According to HSE, the (110) surface of Cs4TlCl5 [I4] (22.7 Å thick) has a surface formation energy of 0.15 J/m2.
According to PET-OMat-S (machine-learned potential), the (11-20) surface of La2NiCuO6 [R-3] (10.9 Å thick) has a surface formation energy of 0.79 J/m2.
According to HSEsol, the (100) surface of Mg3Hf2TiN6 [C2/m] (19.8 Å thick) (remark: doubtful: it includes the strain energy of another functional's geometry) has a surface formation energy of 1.29 J/m2.
At the PET-OMAD-S (machine-learned potential) level, the (010) surface of Mg2CdS3 [Fdd2] (12.1 Å thick) shows a surface formation energy of 0.52 J/m2.
At the PET-OMat-S (machine-learned potential) level, the (100) surface of MnRh5Cu2 [I4/mmm] (3.8 Å thick) shows a surface formation energy of 2.17 J/m2.
At the r²SCAN+D3(BJ)-ATM level, the (100) surface of Nb2Ir2In [P4/mbm] (11.5 Å thick) shows a surface formation energy of 2.62 J/m2.
According to rev-vdW-DF2, the (100) surface of IrRh3 [I4/mmm] (5.7 Å thick) (remark: doubtful: it includes the strain energy of another functional's geometry) has a surface formation energy of 2.92 J/m2.
At the r²SCAN level, the (110) surface of Sr4GaBi [C2/c] (15.1 Å film) (remark: doubtful: a label or description may not fit the structure that was computed) shows a surface formation energy of 0.41 J/m2.
At the LDA level, the (11-20) surface of CuSiAsS [R3m] (3.8 Å film) (remark: doubtful: it includes the strain energy of another functional's geometry) shows a surface formation energy of 0.65 J/m2.
At the r²SCAN+SOC level, the (10-11) surface of Pt2Sn3 [R-3c] (8.3 Å thick) (remark: doubtful: it includes the strain energy of another functional's geometry) shows a surface formation energy of 1.02 J/m2.
At the r²SCAN level, the (110) surface of tetragonal MgF2 (9.8 Å thick) shows a surface formation energy of 0.79 J/m2.
At the PET-MAD-S 1.6 (machine-learned potential) level, the (001) surface of ordered Ta0.2Nb0.8 [I4/m] (8.2 Å thick) shows a surface formation energy of 2.55 J/m2.